Simulation summary

Within PET-OMat-S (machine-learned potential), cadmium zinc telluride (Cd2ZnTe3) (space group I-4m2, #119) is found to have an elastic constant C44 of 21.42 GPa, a νH of 0.315, a longitudinal wave velocity of the polycrystalline aggregate of 3.233 km s⁻¹, a transverse elastic wave velocity in the polycrystal of 1.679 km s⁻¹ and an elastic Debye temperature θD of 172.7 K. Within PET-OMAD-S (machine-learned potential), K2BrI (space group P4/mmm) is found to have an elastic constant C44 of 3.80 GPa. NaBiTi2O6 (NBT) (space group P4mm, #99) was studied in SevenNet-l3i5+D3(BJ) (machine-learned potential), where its elastic constant C44 equals 34.56 GPa and its νH equals 0.295. half-Heusler HfNiSi was studied in PBEsol, where its elastic constant C44 equals 91.93 GPa, its νH equals 0.270, its longitudinal wave velocity of the polycrystalline aggregate equals 5.635 km s⁻¹, its transverse elastic wave velocity in the polycrystal equals 3.161 km s⁻¹ and its elastic Debye temperature θD equals 417.7 K. Hf2N2Se (space group P-3m1, #164) was studied in SevenNet-0 (machine-learned potential), where its elastic constant C44 equals 49.73 GPa, its νH equals 0.354, its longitudinal wave velocity of the polycrystalline aggregate equals 4.803 km s⁻¹, its transverse elastic wave velocity in the polycrystal equals 2.282 km s⁻¹ and its elastic Debye temperature θD equals 309.4 K. Within SevenNet-0 (machine-learned potential), ordered Sc0.5Ga0.5N (space group R-3m, #166) (in the ScAlN2 lattice) is found to have an elastic constant C44 of 114.6 GPa. TiC (space group Fm-3m) (on the lattice of HfC) was studied in PBEsol, where its elastic constant C44 equals 134.9 GPa, its νH equals 0.127, its longitudinal wave velocity of the polycrystalline aggregate equals 7.547 km s⁻¹, its transverse elastic wave velocity in the polycrystal equals 4.934 km s⁻¹ and its elastic Debye temperature θD equals 699.2 K. When unstrained TiC (face centered cubic, Fm-3m) is measured, the Poisson's ratio is 0.19. fcc technetium was studied in r2SCAN, where its elastic constant C44 equals 179.1 GPa, its νH equals 0.308, its longitudinal wave velocity of the polycrystalline aggregate equals 6.692 km s⁻¹, its transverse elastic wave velocity in the polycrystal equals 3.526 km s⁻¹ and its elastic Debye temperature θD equals 484.2 K. In experiments on Tc (A3, P63/mmc), the Debye temperature is 411 K. In experiments on Tc (hcp, P63/mmc), the Poisson's ratio is 0.309 (polycrystal, 298 K), the longitudinal speed of sound is 6220 m/s (polycrystal, 298 K) and the transverse speed of sound is 3270 m/s (polycrystal, 298 K). Within PET-OMat-S (machine-learned potential), Nb2Ru3Co3 intermetallic (space group P-4m2, #115) is found to have an elastic constant C44 of 145.0 GPa, a νH of 0.306, a longitudinal wave velocity of the polycrystalline aggregate of 5.967 km s⁻¹, a transverse elastic wave velocity in the polycrystal of 3.153 km s⁻¹ and an elastic Debye temperature θD of 440.0 K. NaLiS2 (space group P63/mmc) was studied in PET-OMAD-S (machine-learned potential), where its elastic constant C44 equals 3.19 GPa. chromium iron oxide (CrFeO3) (space group R3c, #161) was studied in SevenNet-0 (machine-learned potential), where its elastic constant C44 equals 70.21 GPa, its νH equals 0.311, its longitudinal wave velocity of the polycrystalline aggregate equals 6.917 km s⁻¹, its transverse elastic wave velocity in the polycrystal equals 3.622 km s⁻¹ and its elastic Debye temperature θD equals 552.3 K. ZrSiS (zirconium silicon sulfide) (space group P4/nmm, #129) was studied in PBEsol, where its elastic constant C44 equals 88.75 GPa, its νH equals 0.225, its longitudinal wave velocity of the polycrystalline aggregate equals 7.279 km s⁻¹, its transverse elastic wave velocity in the polycrystal equals 4.334 km s⁻¹ and its elastic Debye temperature θD equals 560.4 K.